Simulation summary

compound & case & method & remark & distance from the H solute to the nearest Cu atom [Å] & distance from the H solute to the nearest W atom [Å] & Bader charge of the hydrogen solute [e] & Voronoi volume V$_{V}$ of solute H [Å3] \\
\hline
H segregated to the coincidence interface between Cu(111) and W(110) & most stable site, one solute atom per 1.11 nm², matched at 10:8 surface cells, rotated by 5.3°, W strained by -0.3% and -2.3% & DFT-r2SCAN & an idealized interface, with no sites tried inside the W & 1.87 & 1.92 & -0.43 & 7.6 \\